DFT results

HSE06 run on TiOs2Sn (Fm-3m) finished: Poisson's ratio (Voigt–Reuss–Hill average) = 0.266, isotropic aggregate VP = 5.601 km/s, polycrystalline transverse sound velocity = 3.162 km/s, Debye temperature (elastic) = 421.1 K